Q: What does r²SCAN+rVV10 give for amorphous GeSbSe (atomic ratio Ge:Sb:Se = 44:17:39) (remark: a learned potential made the glass)?
A: The density is 5.07 g/cm³.

Task: estimate the r²SCAN+rVV10 result for amorphous As24Te76 (remark: a learned potential made the glass; this method failed its lab check; its conductivities tend to be low).
Answer: Allen-Feldman thermal conductivity (100 K) 0.125 W/(m K), Allen-Feldman thermal conductivity (150 K) 0.129 W/(m K), Allen-Feldman thermal conductivity (200 K) 0.131 W/(m K), Allen-Feldman thermal conductivity (250 K) 0.132 W/(m K), Allen-Feldman thermal conductivity (400 K) 0.132 W/(m K) and Allen-Feldman thermal conductivity (500 K) 0.133 W/(m K)

Q: What does r²SCAN give for a substitutional nickel impurity at the indium site (Ni_In) in amorphous InGaZnO4 (mean over sites) (remark: the same calculation in HSE06 failed its lab check; a learned potential made the glass)?
A: The transition level above valence band (+1/0) is 0.14 eV and the transition level above valence band (0/-1) is 0.95 eV.

Q: What does r²SCAN+rVV10 give for amorphous Zr–La–Hf–O (20.2 at.% Zr, 8.7 at.% La, 5.9 at.% Hf and 65.2 at.% O) (remark: a learned potential made the glass)?
A: The harmonic heat capacity (500 K) is 0.439 J/(g K) and the harmonic heat capacity (600 K) is 0.452 J/(g K).

Q: What does r²SCAN give for amorphous La–Al–O–N (24.4 at.% La, 20 at.% Al, 33.3 at.% O and 22.2 at.% N) (remark: a learned potential made the glass)?
A: The static dielectric constant is 22.246.

Task: estimate the r²SCAN result for amorphous La–Hf–Si–O (23 at.% La, 11.5 at.% Hf, 2.6 at.% Si and 62.8 at.% O) (remark: a learned potential made the glass).
Answer: static dielectric constant 24.123

Q: What does r²SCAN with HSE06's shift give for amorphous Si–Al–O–N (24.9 at.% Si, 14 at.% Al, 41.5 at.% O and 19.5 at.% N) (remark: a learned potential made the glass)?
A: The computed Tauc gap is 5.336 eV and the refractive index at 633 nm is 1.714.

Q: What does r²SCAN+rVV10 give for amorphous Al56Si30La14 oxide (remark: a learned potential made the glass)?
A: The Cahill-Pohl minimum thermal conductivity at 300 K is 1.1 W/(m K), the Cahill-Pohl minimum thermal conductivity at high temperature is 1.3 W/(m K), the longitudinal speed of sound is 6.24 km/s and the transverse speed of sound is 3.35 km/s.